compound	symmetry	method	result
Cs3LaF6	P-31c	DFT (r2SCAN)	magnetic moment 0.00 μB/atom
cementite-type Cr3C	-	DFT-PBE	density 7.16 g/cm³; energy above competing phases 12 meV/atom; cohesive energy 5.14 eV/atom; states at Fermi level 0.76 per eV per atom